DFT results

Q: What does PBEsol ΔSCF on HSE06 geometries give for a Si atom (bonded to 3 O at 1.62 to 1.63 Å and 1 Si at 2.48 Å; 1.2 Å from the defect's centre; 4.9 Å into the amorphous SiO2 from the interface) at an O vacancy (charge 0; 3.9 Å into the amorphous SiO2 from the interface) in a stack of SiO2 on Si(001) (remark: atoms' shifts narrowly missed their lab check; one small model of the interface; the frozen core made Si's shifts 12% too large in test molecules; includes this model's interface dipole)?
A: The core-level Si 2p binding-energy shift (relative to the mean line inside the Si without the defect) is 3.17 eV, the initial-state part of the Si 2p shift (relative to the mean line inside the Si without the defect) is 1.36 eV and the final-state (screening) part of the Si 2p shift (relative to the mean line inside the Si without the defect) is 1.81 eV.